Simulation summary

At the rev-vdW-DF2//r²SCAN+rVV10 level, a neutral S atom on As's site in clean GaAs(001)-c(4×4)β (1.28 nm² cell) (remark: r2SCAN+rVV10 missed its lab check; includes a rearrangement of the surface; may include the trapping of the dopant's carrier) shows a segregation energy from the eighth atomic layer to the second atomic layer (a fourfold site next to two anions) (negative if favourable) of 0.01 eV and a segregation energy from the eighth atomic layer to the second atomic layer (a threefold site next to one anion) (negative if favourable) of -0.42 eV.